According to HSE06-D3(BJ)//r2SCAN+rVV10, the reaction [C4H10O2Si]H* + HfCp(NMe2)3 → [C4H10O2Si]Hf(C5H5)(NMe2)2* + HNMe2 (HfCp(NMe2)3 = (cyclopentadienyl)tris(dimethylamido)hafnium) at a full inhibitor layer of butyltrihydroxysilane (bound by Si(nBu)(OH)3 + H* → SiC4H11O2* + H2O; 2.8 per nm²) on amorphous SiO2 film surface with an areal OH density of 4.1/nm² (1.45 nm² cell) (remark: not checked against measurements; from a constrained structure, not a true saddle; one patch of a glass that a learned potential made; the slab has a lower form; the true top may be higher) has a transition-state energy (relative to the separated reactants) of -0.38 eV and an activation barrier (from the adsorbed state) of 0.61 eV.